Computed values

| Compound | Space group | Case | Method | Remark | Highest Γ-point phonon frequency [cm⁻¹] |
|---|---|---|---|---|---|
| half-Heusler TaIrGe | - | +2% biaxial strain parallel to (110), zero out-of-plane strain | DFT (PBEsol) | without LO-TO splitting | 197 |
| TlHI<sub>2</sub> | C2/c | - | DFT (LDA) | without LO-TO splitting | 1043 |